Calculated properties

## alpha-aluminium oxide (R-3c), substitutional N on the O site neighboring substitutional Ge on the Al site (N_{O}–Ge_{Al}), most stable configuration of each charge state
HSE results
remark: the pair may not be bound; not checked against measurements
algebraically smallest eigenvalue of P_ij, the elastic dipole tensor, in the -2 charge state with E_F at the valence-band edge (positive if the crystal expands): 8.3 eV
intermediate principal value of the elastic dipole tensor (positive = expansive) for charge state -2, Fermi level at the VBM: 34.8 eV
maximum principal elastic dipole, charge -2, E_F − E_VBM = 0 (positive for expansion): 37.7 eV